First-principles data

CaAlSiH (P3m1) by HSE06@PBE -> computed band gap 0.77 eV
InSn<sub>3</sub> (I4/mmm) by PET-OMat-S (machine-learned potential) -> Debye temperature Θ<sub>D</sub> from the average sound velocity 95.24 K
TaW<sub>3</sub> (Pm-3m) by DFT-PBEsol -> mass per unit volume 18.42 g/cc, mean nearest-neighbour distance 2.858 Å, a-axis length 4.042 Å, avg. NN distance at the W site (12 neighbors) 2.858 Å
AlBN2 (P3m1), +1.2% biaxial strain in the (10-10) plane by DFT-PBEsol -> computed band gap 3.89 eV
L12 ScIn<sub>3</sub> by DFT-PBE -> near-Fermi-level density of states (DOS, window half-width ≈ 0.2 eV) 0.499 states/eV per atom, average electron speed at the Fermi level 6.149 10⁵ m/s
graphite (C) (P63/mmc), +2.4% biaxial strain in the (0001) plane by hybrid DFT (HSE06) -> computed band gap 0.00 eV; vs expt.: unstrained C (graphite, P63/mmc): band gap 0.0 eV (0 K)
D022 VAl<sub>3</sub> (I4/mmm) by PW91 -> average electron speed at the Fermi level 2.120 10⁵ m/s
Al3P2Sb (Imm2), on the lattice of Al3P2As by TPSS -> computed band gap 0.48 eV
Cu3AlGa2O6 (C2/m) by PET-OMAD-S (machine-learned potential) -> bulk modulus 168 GPa
VW<sub>3</sub>N<sub>4</sub> (P-6m2) by DFT (r2SCAN) -> near-Fermi-level density of states (DOS, window half-width ≈ 0.2 eV) 0.426 states/eV per atom, VRH shear modulus G 203.5 GPa, Young's modulus (Voigt–Reuss–Hill average) 518.9 GPa, elastic stiffness coefficient c<sub>11</sub> 681.9 GPa, elastic stiffness coefficient c<sub>12</sub> 191.3 GPa, elastic stiffness coefficient c<sub>13</sub> 239.9 GPa
BaMg<sub>2</sub>As<sub>2</sub> (P-3m1), in the BaMg<sub>2</sub>Sb<sub>2</sub> lattice by DFT (LDA) -> computed band gap 0.78 eV
B1 BaS by DFT-PBEsol -> VRH shear modulus G 26.07 GPa, Young's modulus (Voigt–Reuss–Hill average) 65.94 GPa, elastic stiffness coefficient c<sub>11</sub> 104.8 GPa, elastic stiffness coefficient c<sub>12</sub> 17.61 GPa, elastic stiffness coefficient c<sub>44</sub> 18.25 GPa